{"compound": "ZnCN2", "space_group": "I-42d", "method": "DFT-HSE06", "calculated minimum direct band gap [eV]": 5.250}